Computed values

crystal  case  theory  remark  result
gaseous ZnEt(OSiH3)⁻  doublet, anion of: ethyl(siloxo)zinc  ωB97X-D3(BJ)  -  Hirshfeld charge of the zinc atom 0.08 e; net Hirshfeld charge on the Et ligand -0.41 e; Hirshfeld charge on the siloxo ligand -0.67 e; net Hirshfeld spin population at the Zn site 0.70; Hirshfeld spin population on the ethyl ligand 0.16; Hirshfeld spin population on the siloxo ligand 0.14
gaseous ZnEtBr⁺  doublet, cation of: bromo(ethyl)zinc  ωB97X-D3(BJ)  -  Hirshfeld charge of the zinc atom 0.68 e; net Hirshfeld charge on the Et ligand 0.41 e; Hirshfeld charge of the bromine atom -0.09 e; net Hirshfeld spin population at the Zn site 0.18; Hirshfeld spin population on the ethyl ligand 0.73; net Hirshfeld spin population at the Br site 0.08
gaseous Zn(acac)2  name: bis(acetylacetonato)zinc  ωB97X-D3(BJ)  -  Hirshfeld charge of the zinc atom 0.55 e; Hirshfeld charge on each acetylacetonato ligand -0.28 e
gaseous ZnCl(O2CH)  name: chloro(formato)zinc  ωB97X-D3(BJ)  -  Hirshfeld charge of the zinc atom 0.62 e; Hirshfeld charge of the chlorine atom -0.30 e; Hirshfeld charge on the formato ligand -0.32 e
gaseous ZnI2⁻  doublet, anion of: zinc diiodide  ωB97X-D3(BJ)  -  Hirshfeld charge of the zinc atom 0.01 e; Hirshfeld (stockholder) charge of each I atom -0.51 e; net Hirshfeld spin population at the Zn site 0.71; Hirshfeld spin density on each iodine atom 0.14
gaseous Zn(NMe2)2⁺  doublet, cation of: bis(dimethylamido)zinc  ωB97X-D3(BJ)  -  Hirshfeld charge of the zinc atom 0.65 e; least positive Hirshfeld partial charge on a dimethylamido (NMe2) ligand -0.05 e; highest Hirshfeld charge on an NMe2 ligand 0.40 e; net Hirshfeld spin population at the Zn site -0.01; algebraically smallest sum of Hirshfeld atomic spin populations over one NMe2 ligand 0.14; highest Hirshfeld spin population ρ_spin on a single NMe₂ ligand 0.87
gaseous ZnMe(OEt)⁻  doublet, anion of: ethoxo(methyl)zinc  ωB97X-D3(BJ)  the ion is at best metastable  Hirshfeld charge of the zinc atom 0.01 e; Hirshfeld charge of the methyl ligand -0.41 e; partial charge of the coordinated ethoxy group in the Hirshfeld scheme -0.60 e; net Hirshfeld spin population at the Zn site 0.71; CH3 spin population (Hirshfeld) 0.15; spin population on the ethoxido ligand from Hirshfeld analysis 0.14
gaseous ZnH(NEtMe)⁻  doublet, anion of: (ethylmethylamido)hydridozinc  ωB97X-D3(BJ)  the ion is at best metastable  Hirshfeld charge of the zinc atom -0.14 e; Hirshfeld (stockholder) charge of the terminal H directly attached to the central Zn -0.25 e; q_Hirshfeld(NEtMe) -0.61 e; net Hirshfeld spin population at the Zn site 0.76; Hirshfeld spin population ρ_spin of the single-atom H substituent on the central Zn 0.08; NEtMe spin population (Hirshfeld) 0.16
gaseous ZnCl(OPh)  name: chloro(phenoxo)zinc  ωB97X-D3(BJ)  -  Hirshfeld charge of the zinc atom 0.62 e; Hirshfeld charge of the chlorine atom -0.28 e; Hirshfeld charge on the phenoxo ligand -0.34 e
gaseous Zn(OH)2  name: dihydroxozinc  ωB97X-D3(BJ)  -  Hirshfeld charge of the zinc atom 0.61 e; Hirshfeld charge per hydroxo ligand -0.31 e
gaseous Zn(GeH3)Cl⁺  doublet, cation of: chloro(germyl)zinc  ωB97X-D3(BJ)  -  Hirshfeld charge of the zinc atom 0.64 e; Hirshfeld charge on the germyl ligand 0.50 e; Hirshfeld charge of the chlorine atom -0.15 e; net Hirshfeld spin population at the Zn site 0.34; Hirshfeld spin population on the germyl ligand 0.55; net Hirshfeld spin population at the Cl site 0.11
gaseous ZnMe(NMe2)  name: (dimethylamido)(methyl)zinc  ωB97X-D3(BJ)  -  Hirshfeld charge of the zinc atom 0.50 e; Hirshfeld charge of the methyl ligand -0.21 e; sum of Hirshfeld atomic charges in the dimethylamido ligand -0.29 e
gaseous Zn(NCO)⁺  singlet, cation of: (isocyanato)zinc  ωB97X-D3(BJ)  -  Hirshfeld charge of the zinc atom 1.12 e; Hirshfeld charge on the isocyanato ligand -0.12 e
gaseous ZnMe2(py)⁻  doublet, anion of: dimethyl(pyridine)zinc  ωB97X-D3(BJ)  -  Hirshfeld charge of the zinc atom 0.40 e; charge per CH3 ligand (Hirshfeld) -0.38 e; Hirshfeld charge on the pyridine ligand -0.64 e; net Hirshfeld spin population at the Zn site 0.02; Hirshfeld spin population per CH3 ligand 0; Hirshfeld spin population on the pyridine ligand 0.97
gaseous ZnCpMe⁺  doublet, rearranged, cation of: (cyclopentadienyl)(methyl)zinc  ωB97X-D3(BJ)  -  Hirshfeld charge of the zinc atom 0.59 e; net Hirshfeld spin population at the Zn site 0.02
gaseous ZnEt2(NH3)⁺  doublet, cation of: amminediethylzinc  ωB97X-D3(BJ)  -  Hirshfeld charge of the zinc atom 0.54 e; least positive Hirshfeld charge on one ethyl ligand -0.07 e; most positive Hirshfeld charge on one ethyl ligand 0.18 e; Hirshfeld partial charge of the ammonia ligand 0.35 e; net Hirshfeld spin population at the Zn site 0.12; lowest Hirshfeld spin population on one ethyl ligand 0.14